r²SCAN+rVV10 gives the added Ga atom (originally bonded to 6 F) carrying 3 NMe2 (the surface has 3 F fewer) on GaF3 (01-12) with one GaF3 unit added (2.01 nm² slab cell) a Bader charge of the Ga atom of 1.86 e, a total Bader charge of the ligands of -1.33 e, an outward displacement of the Ga atom of 0.26 Å, a length of the Ga atom's shortest bond to the surface of 2.01 Å and a number of the Ga atom's remaining bonds to the surface of 2.